Sr₂AgCu₃P₄ (space group P4̄m2, #115), neutral copper-on-phosphorus antisite (site 1 of 3), 30-site supercell by rev-vdW-DF2 => density of states within about 0.4 eV of the Fermi level 0.315 states/eV per atom
ordered Sc₀.₃₇₅In₀.₃₇₅Ga₀.₂₅N (space group C2/m, #12), substitutional sulfur impurity at the nitrogen site (site 5 of 5), 1 in every 24 substituted by DFT-PBEsol => substitution energy 1.07 eV
GaAlNP (space group P3m1, #156) by DFT-PBEsol => volume 15.4 Å³ per atom
CaS₂C₂O₆F₆ (space group R3̄, #148), nanosheet, 1-layer-thick film by DFT (LDA) => cleavage energy 0.24 J/m²
SrCuMnTe₃(010) surface (space group P2₁/m, #11), 8.3 Å slab by DFT-r2SCAN => work function 4.56 eV
Sc₃AsS₂ (space group P3̄m1, #164), substitutional phosphorus impurity at the arsenic site, 1 in every 4 substituted by PET-OMat-S (machine-learned potential) => substitution energy -0.43 eV
ScSb3Se4Te2 (space group Pm), sheet, 2 layers by HSE06+D3 => mean distance to the nearest neighbour 2.763 Å, height between the outermost atoms 16.89 Å, mean spacing of the layers 10.02 Å
Si7C (space group I-42m), (100) surface, 10.3 Å film by DFT-PBEsol => electron affinity 4.64 eV
InAl₂P₂Sb (space group Imm2, #44) by DFT-PBEsol => formation energy -0.28 eV per atom
ilmenite CdSnO3 (space group R-3), neutral Cd vacancy, 40-atom cell, from the pure elements by MACE-MPA-0 (machine-learned potential) => formation energy 4.24 eV
ordered Ge₀.₆₈₇₅Si₀.₃₁₂₅ (space group R3m, #160) by TASK => calculated widest gap near the Fermi level 1.051 eV, calculated gap between filled and empty levels 1.051 eV
Sr₄RhAg₂, (110)-oriented slab, film thickness ~13 Å, plane indexed on the ordered lattice, Ba replacing the outermost Sr atoms by DFT-PBEsol => calculated band gap 0.00 eV
ordered K₂Na₀.₂₅Li₀.₇₅P (space group Imm2, #44) by DFT-r2SCAN => volume 28.1 Å³ per atom
ScAg2In (space group Fm-3m), Au substituting for Ag, 1 in 16 by DFT (LDA) (remark: doubtful: it includes the strain energy of another functional's geometry) => substitution energy -0.64 eV
Ta3NbMo2 (space group P4/mmm), (110) surface, 4.5 Å film by PET-OMat-S (machine-learned potential) => surface energy 2.38 J/m²
HgTeSe2 (space group C2/m), sheet, 2 layers by MVS => electron affinity 3.91 eV
MgBeSi₂AsP₃ (space group P1, #1) by DFT-PBEsol => formation energy -0.31 eV per atom
ordered Sc₂Si₁.₅Ge₀.₅O₇ (space group R3̄m, #166) by OFR2 => onset of strong absorption (10 per μm) 4.775 eV, reflectance at 589 nm 13.70 %, refractive index at 589 nm 2.175, extinction coefficient at 589 nm 0.000, refractive index at 193 nm 2.459, extinction coefficient at 193 nm 1.023
VB₂F₈ (space group C2/m, #12), substitutional oxygen impurity at the fluorine site (site 3 of 3), 6.25% O substitution by rMS-RPBEl => net spin moment of the cell 5 μB, largest spin moment on one atom 2.734 μB
CoPt₈ (space group I4/mmm, #139) by PET-OMat-S (machine-learned potential) => bulk modulus 226 GPa
PbSn₃Te₃Se (space group Amm2, #38) by PET-OMAD-S (machine-learned potential) (remark: doubtful: the cell and its end members may not have kept one structure) => energy of mixing from PbSn3Te4 and PbSn3Se4 in the Cmmm structure 7.714 meV/atom
Zn5S4Te (space group I-4) by DFT-HSE06 => calculated band gap 2.87 eV
MgIn2Bi (space group P4/mmm) by r2SCAN+D4+SOC (remark: doubtful) => density of states within about 0.4 eV of the Fermi level 0.416 states/eV per atom
RhCo, (110)-oriented slab, ≈9-Å-thick layer, film plane {100} in the underlying cubic frame by DFT-HSE06 => calculated band gap 0.00 eV
tetragonal scheelite bismuth vanadium tetraoxide(101) surface, 9.3 Å slab by HISS => calculated band gap 4.43 eV
La₂Pt₄AlSi₃ (space group C222, #21), substitutional lead impurity at the silicon site (4-fold site), 1 in every 9 substituted by HSEsol => density of states within about 0.4 eV of the Fermi level 0.393 states/eV per atom
Sc4PtNi2Au (space group R-3m), (11-20) surface, 4.6 Å film by DFT-PBEsol => surface energy 1.31 J/m²
HgTeCl (space group P1̄, #2), nanosheet, 3-layer by mBEEF => electron affinity 4.71 eV
Na₃Ba₃As₂Bi (space group P6̄2m, #189) by DFT-PBEsol => elastic Debye temperature 218.6 K
Y₄Ni₂Ru₂Ga (space group Cm, #8) by DFT-PBEsol => volume 19.4 Å³ per atom
Pt₈Ag(0001) surface (space group P3̄1m, #162), 20.4 Å slab by DFT-PBEsol => work function 5.76 eV
InTiF5 (space group Imm2) by DFT-PBEsol => volume 19.0 Å³ per atom